At the r²SCAN level, an extra La atom in amorphous Ni55W45 (relaxed from the largest voids, mean over sites) (remark: a learned potential made the glass) shows a Bader charge of La at its equilibrium site of 0.95 e, a Bader volume of La at its equilibrium site of 17.6 Å^3, a magnetic moment of La at rest (not at a saddle point) of 0 μB and a d_NN of La at its relaxed site of 2.52 angstrom.